Simulation summary

1. a-SiO₂ with a surface OH coverage of 4.1 per nm², AlCl3 adsorbed on a full inhibitor layer of (dimethylamino)trimethylsilane (bound by SiMe3(NMe2) + H* → SiC3H9* + C2H7N; 2.8 per nm²), less one molecule per cell,, slab cell with a surface area of 1.45 nm²: rev-vdW-DF2//r2SCAN+rVV10 (remark: not checked against measurements; one patch of a glass that a learned potential made; the slab has a lower form) molecular adsorption energy (negative if bound) -1.29 eV
2. [Cu(C₂HO₄)(H₂O)₅]+ in aqueous media, octahedral, doublet, ligand bound by 1 carboxyl O, protonated at carboxyl O; ligand, in any protonation state: oxalate: ωB97M-V/SMD//B3LYP-D4 with no outer waters ε_HOMO -10.480 eV, E_LUMO (possibly a diffuse state) -0.905 eV, gas-to-solution transfer energy (continuum solvent model) -411.4 kJ mol⁻¹, dipole moment μ about the centre of mass 21.48 D
3. pristine CoSi₂(111) terminated by a complete Si–Co–Si triple layer, surface Si atom (bonded to 3 Co and 3 Si, and to Cl of the adsorbate; level with the adsorbate-free surface's top heavy atom) beside reacted SiHCl3 (split into Cl2Si (on Co and Si), H (on Si) and Cl (on Co and Si)), adsorption density 0.91 nm⁻²: PBEsol ΔSCF on r2SCAN+rVV10 geometries (remark: its lab check passed, but had no case like this; other products may be lower) binding energy of the Si 2p3/2 photoemission line (zero at the Fermi level, calibrated using one measured line) 99.81 eV, ΔE_B(Si 2p3/2) relative to the substrate line 0.23 eV
4. reactant complex of the gas-phase reaction Al(CH3CH(CH3)O)(CH3)2 + SiH3OH → Al(CH3CH(CH3)O)(OSiH3)(CH3) + CH4, singlet; second reactant: a molecular model of a lone silanol, in its smallest model; surface modeled: silica: ωB97X-D3(BJ) Al–C distance (bond broken in the reaction) 1.95 Å, Mayer bond order of the reaction's scissile Al–C bond 1.09, H–O distance (bond broken in the reaction) 0.96 Å, Mayer bond order of the reaction's scissile H–O bond 0.94, d(Al–O) for the bond formed by the reaction 1.88 Å, aluminum-oxygen bond order from Mayer analysis for the bond that the reaction forms 0.56
5. gas-phase dissociation Ge(hmds)⁺ → Ge + hmds⁺ (rearranged), hmds: bis(trimethylsilyl)amido: ωB97M-V//ωB97X-D3(BJ) (remark: not checked against measurements; an atom's spin-orbit lowering may be too small) D(0 K) 3.67 eV
6. SiGe (space group F-43m) doped with 7.3×10²⁰ cm⁻³ In occupying 3.12% of the Ge sublattice, neutral dopants arranged periodically in an ordered alloy, fixed undoped r2SCAN cell, without spin-orbit interaction: TASK on r2SCAN geometries (remark: not checked against measurements) free-hole-to-acceptor ratio p/N_A 1
7. reaction Os(OH)₂(g) → Os(OH)(g) + OH(g): B2GP-PLYP-D3(BJ)//ωB97X-D3(BJ) (remark: not checked against measurements; a ground state's spin is unsure) BDE at 0 K 4.31 eV
8. RuCpEt(CO)2 adsorbed on Si(100)-(2×1), with one Cl on each dimer atom, non-dissociative adsorption, θ = 0.85 nm⁻²: rev-vdW-DF2//r2SCAN+rVV10 (remark: not checked against measurements) adsorption energy, negative when adsorption is favourable -0.44 eV
9. Σ41 (540)[001] symmetric tilt grain boundary in fcc Ag: r2SCAN + Landauer transport (remark: this method missed its lab check; a lower structure may exist; may depend on the cell's size) area-specific resistance 0.0728 fΩ m², mean electron reflectance 6.18 %, Landauer conductance divided by cross-sectional area 0.8486 ×10¹⁵ S/m²
10. gas-phase dissociative electron attachment e⁻ + TaCl4(NEt2) → TaCl4⁻ + NEt2: r2SCAN-D4//ωB97X-D3(BJ) (remark: not checked against measurements; a ground state's spin is unsure) thermochemical reaction threshold ΔE(0 K) 1.48 eV
11. an isolated pair of neutral H and Ti atoms, lowest electronic state found, relative to the separate atoms: scalar-relativistic ωB97M-V (remark: not checked against measurements) potential energy of interaction with the atoms 0.05 Å apart 4497.1 eV, potential energy of interaction with the atoms 0.07 Å apart 2869.4 eV, potential energy of interaction with the atoms 0.1 Å apart 1712.2 eV, potential energy of interaction with the atoms 0.125 Å apart 1213.6 eV, potential energy of interaction with the atoms 0.15 Å apart 906.9 eV, potential energy of interaction with the atoms 0.2 Å apart 560.6 eV
12. monoclinic ZrO2 in P21/c, Re on Zr's site, net spin 0 μB at charge -3 and 1 μB at charge -4, in a metastable form at charge -3: HSE06 hybrid DFT (remark: one charge is never the lowest (negative U)) mass-weighted lattice relaxation ΔQ between the -3 and -4 charge states 2.49 amu^½ Å, max. atomic displacement, -3/-4 0.18 Å
13. gas-phase ion-pair formation e⁻ + IrCp(py) → Ir(py)⁺ + Cp⁻ + e⁻, py: pyridine: B2GP-PLYP-D3(BJ)//ωB97X-D3(BJ) (remark: not checked against measurements) thermochemical reaction threshold ΔE(0 K) 10.16 eV
14. monoclinic ordered Hf₀.₅Zr₀.₅O₂ in Pc, No. 7, diffusion of interstitial fluorine, an ordered alloy, path: the lowest for long-range travel along one line, charge -1: r2SCAN meta-GGA (remark: a rival form or path lies close; not checked against measurements) minimum eigenvalue of ΔP_ij = P_ij(saddle) − ⟨P_ij(ground state)⟩, averaged over orientations, P being the elastic dipole tensor (positive for expansion) -10.7 eV, middle eigenvalue of ΔP = P_saddle − ⟨P_ground state⟩, with ⟨ ⟩ the average over orientations (positive for lattice expansion) 0.4 eV, largest principal value of the saddle-point elastic dipole tensor relative to the orientationally averaged ground-state dipole tensor (positive for lattice expansion) 9.4 eV
15. amorphous InGaZnO4, O atom (bonded to 2 In and 1 Ga; 2.79 Å from the defect) at an O vacancy holding one H (charge +1; as H on metal; the missing O was bonded to 1 In, 1 Ga and 1 Zn; nearest metals In at 1.9 Å, Ga at 2.3 Å, Zn at 2.4 Å, In at 2.8 Å and In at 3.4 Å): r2SCAN meta-GGA (remark: not checked against measurements; a learned potential made the glass; without the cell's charged background, about 0.2 eV higher per unit of positive charge; with the core hole its sign may differ) initial-state oxygen 1s core-electron binding energy minus its mean value in the film without defects 0.34 eV, initial-state oxygen 1s core-electron binding energy minus that of the same atom without the defect 0.47 eV
16. gas-phase proton-transfer reaction WF₆ + HI → WF₅I + HF: r2SCAN-D4//ωB97X-D3(BJ) (remark: the same calculation in ωB97M-V missed its lab check on transition metals' reaction enthalpies) ΔH_r(T = 298 K) 60.7 kJ mol⁻¹
17. rock salt AlN with Y on 4.17% of the cation sites, stress-free, one quasi-random Al46Y2N48 cell: DFT-LDA (remark: not checked against measurements) unit-cell edge length a 4.059 Å
18. germanium grain-boundary diffusion along the CSL Σ5 (310)[001] symmetric tilt boundary in face-centred cubic gold: r2SCAN meta-GGA (remark: this method missed its lab check; may depend on the cell's width) E_m of the Ge interstitial/interstitialcy along [001] 0.37 eV, E_m of the Ge interstitial/interstitialcy along [1-30] 0.60 eV
19. clean Ta(110), reaction MoCl5 → MoCl4* + Cl*, 1.23 nm² surface unit cell, gas-phase pressure of 10 Pa: transition-state theory on r2SCAN+rVV10 (remark: this method missed its lab check on sticking probabilities; a lower, reacted state exists; no saddle was found; the path is probably at a poor site; the product can fall back, so it assumes a further step that takes 1 s) lg(r_net / s⁻¹) per site, competing pathways excluded, T = 150 °C -4.3, lg(r_net / s⁻¹) per site, competing pathways excluded, T = 250 °C -3.5, lg(r_net / s⁻¹) per site, competing pathways excluded, T = 350 °C -3.0, lg(r_net / s⁻¹) per site, competing pathways excluded, T = 450 °C -2.7
20. amorphous oxide of In and Zn in the atomic ratio 1:3, O atom (bonded to 1 In and 3 Zn; 2.93 Å from the defect) at an O vacancy holding one H (charge -1; as H on metal; the missing O was bonded to 1 In and 3 Zn; nearest metals Zn at 1.5 Å, Zn at 1.8 Å, In at 2.0 Å, Zn at 2.5 Å and Zn at 3.1 Å): r2SCAN meta-GGA (remark: such values missed their lab check; a learned potential made the glass; it may ionize in a larger cell; metals trap two of the electrons, and in HSE06 such forms are almost never as stable as charge +1) ¹⁷O quadrupolar coupling constant C_Q -1.24 MHz, electric field gradient asymmetry parameter 0.79
21. SiO adsorbed on Al-terminated Al3Ti(110): rev-vdW-DF2 (remark: this method missed its lab check on binding energies; some starts fell apart, so it may be short-lived) free energy of adsorption with harmonic vibrational contributions at 200 °C and 10 Pa -1.33 eV, free energy of adsorption with harmonic vibrational contributions at 300 °C and 10 Pa -1.08 eV, free energy of adsorption with harmonic vibrational contributions at 400 °C and 10 Pa -0.83 eV
22. hydroxylated monoclinic HfO2(-111), with 2.3 terminal OH and 2.3 bridging OH per nm², reaction O-H* + O-Hf(C5H5)(NMe2)2* → (O)2Hf(C5H5)(NMe2)* + HNMe2 (later ligand exchange; following O-H* + HfCp(NMe2)3 → O-Hf(C5H5)(NMe2)2* + HNMe2; the grafted Hf is bonded to two O of the surface), 1.31 nm² cell: rev-vdW-DF2//r2SCAN+rVV10 (remark: not checked against measurements) ΔE to the non-interacting products (reaction energy) 0.77 eV, pre-desorption reaction energy (to adsorbed products) 0.26 eV, desorption energy of the volatile product 0.51 eV
23. trigonal Pd₂Al₃ in P-3m1, No. 164, V_PdV_Al: r2SCAN meta-GGA (remark: not checked against measurements; a lower path may exist; an unusually large prefactor, for which the harmonic approximation is untested) in-plane attempt frequency ν* (Vineyard), basal plane 1800 THz
24. the gas-phase dissociative electron attachment e⁻ + AlCl2(NEt2) → AlCl2⁻ + NEt2: PBE0-D3(BJ)//ωB97X-D3(BJ) (remark: not checked against measurements) thermochemical reaction threshold ΔE(0 K) 1.51 eV
25. the reaction SiH3N(CH3)2* → SiH2N(CH3)2* + H* on Mo(111): rev-vdW-DF2 (remark: this method missed its lab check; it probably has a faster way to split) forward barrier E_a,fwd, referenced to the adsorbed reactant 0.02 eV, transition-state level on the energy profile, with the gas-phase reactant as zero -2.26 eV
26. the gas-phase dissociation NEtMe2⁺ → CH2NMe2 + CH3⁺, parent molecule: ethyldimethylamine: ωB97M-V//ωB97X-D3(BJ) (remark: not checked against measurements) D(0 K) 5.53 eV
27. amorphous In-Ga-Zn oxide (In:Ga:Zn = 2:1:2), O atom (bonded to 1 Ga and 2 Zn at 1.84 to 1.92 Å), defect-free, quenched sample 4: HSE06 on r2SCAN geometries (remark: such values missed their lab check; a learned potential made the glass) ¹⁷O quadrupolar coupling constant C_Q 5.33 MHz
28. amorphous multicomponent oxide with In, Ga and Zn cations in a mole ratio of 4:2:3, O atom (bonded to 2 In and 2 Zn; 3.89 Å from the defect) at interstitial H (charge -1; as H on metal; nearest metals In at 1.9 Å, In at 2.1 Å, In at 3.0 Å, Zn at 3.3 Å and Ga at 3.6 Å): LAK on r2SCAN geometries (remark: such values missed their lab check; a learned potential made the glass; usually not the lowest form at this charge; the sign means little, as η is near 1) ¹⁷O quadrupolar coupling constant C_Q -1.89 MHz
29. Ru on the Si site at the (112)[1-10] symmetric tilt grain boundary in C11b MoSi₂, one segregated atom for every 0.82 nm² of boundary: RPBE (remark: not checked against measurements) Rice-Wang change in cleavage work per impurity atom (negative when embrittling), impurity at its minimum-energy site on either cleaved surface 0.02 eV
30. clean Ru(0001), reaction Ru(EtCp)2 → C14H17Ru* + H* (by C-H scission; Ru(EtCp)2 = bis(ethylcyclopentadienyl)ruthenium) at a full inhibitor layer of pivalic acid (bound by tBuCOOH → C5H9O2* + ½ H2; 3.8 per nm²), less one molecule per cell,, slab cell with a surface area of 1.57 nm²: optB88-vdW//r2SCAN+rVV10 (remark: not checked against measurements; a higher saddle may lie on the way; an unconfirmed saddle; the inhibitors move aside, over an unknown barrier) transition-state energy relative to the separated reactants 0.37 eV, E_a from the adsorbed state 1.18 eV, ΔE‡ shift of the TS level by the inhibitor (inhibited − uninhibited, best site on each) 2.04 eV
31. one Ta atom on free-standing monolayer 1T-PtS2 with two S vacancies, one in each face and as close as they can be: RPBE on r2SCAN+rVV10 geometries (remark: not checked against measurements; may not be converged; the empty opening is metastable; a trap on the path costs more to leave) cross-layer diffusion barrier starting at the landing site 0.23 eV
32. cleavage of the Ga–O bond of [Ga(OH)₃-OSi(OH)₃]⁻ (a cluster model for gallium silicate) by HF₂⁻ in water, 3 additional explicit waters, etchant concentration 1 mol/L, via initial coordination of the entering group to the metal: r2SCAN-D4/SMD//B3LYP-D4 (remark: this method missed its lab check; continuum solvation is poor at so high a charge; includes the metal's uptake of water; the metal may hold too few waters; forms with a further bridge, which can be much lower, were left out) Gibbs energy change ΔG for forming the prereaction complex from the separated reactants at 25 °C -14.4 kJ mol⁻¹, free energy of TS1 (Ga–F formation with H transfer) relative to the isolated reactants at 25 °C 5.1 kJ mol⁻¹, ΔG of the first intermediate (bond unbroken, new non-aqua ligand on the metal) vs. separated reactants at 25 °C -20.0 kJ mol⁻¹, G(TS2) − ΣG(isolated reactants) for the Ga–F bond-forming step at 25 °C -6.2 kJ mol⁻¹, ΔG(IM2) relative to isolated reactants (bond unbroken, new metal-bound group other than H₂O, T = 25 °C) -17.6 kJ mol⁻¹, ΔG(TS3, Ga–O cleavage) vs. separated reactants at 25 °C 22.5 kJ mol⁻¹